Formula	Symmetry	Method	Result
Na4UO2(CO3)3	P-3c1	HSE	computed min. direct gap 4.27 eV; computed E$_{gap}$ with SO coupling 4.03 eV; computed minimum direct band gap with spin-orbit coupling 4.03 eV
Y$_{2}$Pt$_{6}$Sn	C2/m	r²SCAN	mean net atomic charge of Y from Bader analysis 1.87 e; mean net atomic charge of Pt from Bader analysis -0.76 e; mean net atomic charge of Sn from Bader analysis 0.86 e
CmBrCl$_{2}$	Pm	r2SCAN+rVV10	formation enthalpy -2.43 eV atom⁻¹
BaIrZn$_{2}$Ge	P4/mmm	r²SCAN	N(E$_{F}$) including spin-orbit coupling 0.57 per eV per atom
Ag$_{4}$Sn$_{2}$Te$_{5}$	R$\bar{3}$m	r2SCAN+rVV10	reflectance at 450 nm 55 %; reflectance at 550 nm 51 %; reflectance at 633 nm 49 %; reflectance at 650 nm 49 %
HoFeTeO6	P-31c	r2SCAN+U	non-4f contribution to the total magnetic moment 0.00 μB per formula unit
Sr$_{2}$PtAl	R3m	r2SCAN+rVV10	reflectance at 450 nm 52 %; reflectance at 550 nm 52 %; reflectance at 633 nm 58 %; reflectance at 650 nm 59 %
Ti$_{8}$PdZn$_{3}$	P4/mmm	r²SCAN	reflectance at 450 nm 52 %; reflectance at 550 nm 60 %; reflectance at 633 nm 60 %; reflectance at 650 nm 60 %
Rh$_{6}$ZnAs$_{4}$	P$\bar{6}$m2	r²SCAN	Rh 4d electron count per atom (filled states) 8.3; occupied Rh 4d band center relative to the Fermi level -2.84 eV; Zn 3d electron count per atom (filled states) 10; occupied Zn 3d band center relative to the Fermi level -7.53 eV; As 4s electron count per atom (filled states) 1.6; occupied As 4s band center relative to the Fermi level -12.42 eV
ZrPtSi$_{2}$	Cmcm	r²SCAN	L* (CIELAB colour) 79; color coordinate a* 3; CIELAB b* (+ yellow, − blue) 5; metric chroma C*$_{ab}$ 5
Cs$_{2}$InAs	Amm2	r2SCAN+rVV10	occupied As 4s band center relative to the valence band maximum -9.83 eV; As 4p electron count per atom (filled states) 4.1; occupied As 4p band center relative to the valence band maximum -1.51 eV
HfMnAl	Imma	r²SCAN	logarithmic derivative of the magnetic moment with respect to volume 1.16; bulk modulus of elasticity 108 GPa
LaCuTeS	P2$_{1}$/c	HSE	computed min. direct gap 1.06 eV; computed E$_{gap}$ with SO coupling 0.87 eV; computed minimum direct band gap with spin-orbit coupling 0.87 eV
Ni2Cu6Au	R-3m	r²SCAN	Ni 3d electron count per atom (filled states) 9.0; occupied Ni 3d band center relative to the Fermi level -1.24 eV; Cu 3d electron count per atom (filled states) 9.8; occupied Cu 3d band center relative to the Fermi level -2.87 eV; Au 5d electron count per atom (filled states) 9.7; occupied Au 5d band center relative to the Fermi level -5.26 eV
K$_{2}$CoTiS$_{4}$	Fddd	HSE	computed electronic band gap 2.73 eV
SrMg10Zn2	Fmmm	r²SCAN	bulk modulus B$_{0}$ 40 GPa
Zr2AuGa	P4/mmm	r²SCAN	maximum ρλ over the transport axes 25.0 ×10⁻¹⁶ Ω m²
IrPdCuGa	F$\bar{4}$3m	r²SCAN	Ga 4s electron count per atom (filled states) 1.2; occupied Ga 4s band center relative to the Fermi level -7.39 eV; Ga 4p electron count per atom (filled states) 2.3; occupied Ga 4p band center relative to the Fermi level -4.25 eV
YCu$_{6}$O$_{8}$Br	Fm$\bar{3}$m	r²SCAN	V/N 12.2 Å³/atom
Y2MgPt4Si3	P-4m2	r²SCAN	unscreened intraband plasma energy 4.30 eV; minimum unscreened plasma energy over polarizations 3.17 eV; ħω of the lowest plasmon 17.72 eV; Q$_{LSP}$ (−ε′/ε″) at 633 nm 0.40; total solar absorptance of an opaque surface 42 %; light transmittance τ$_{v}$ of a 10 nm layer 42 %
CaPdZn	Pnma	r²SCAN	volume-normalized absorption cross section of a small nanosphere in water (400–700 nm) 27 μm²/μm³; volume-normalized absorption cross section of a small nanosphere in water (700–1350 nm) 6.0 μm²/μm³
LiAcSbH	P3m1	r²SCAN	Ac 6d electron count per atom (filled states) 2.1; Ac 5f electron count per atom (filled states) 0.4; occupied Ac 5f band center relative to the valence band maximum -1.88 eV; Sb 5s electron count per atom (filled states) 1.5; occupied Sb 5s band center relative to the valence band maximum -8.12 eV; Sb 5p electron count per atom (filled states) 4.0
Cs$_{2}$CaNiCl$_{6}$	R$\bar{3}$m	r2SCAN+U+rVV10	mean net atomic charge of Cs from Bader analysis 0.88 e; mean net atomic charge of Ca from Bader analysis 1.57 e; mean net atomic charge of Ni from Bader analysis 1.19 e; mean net atomic charge of Cl from Bader analysis -0.75 e
AgGaSe$_{2}$	P$\bar{4}$m2	r2SCAN+rVV10	valence-band separation E$_{v1}$ − E$_{v2}$ 0.00 eV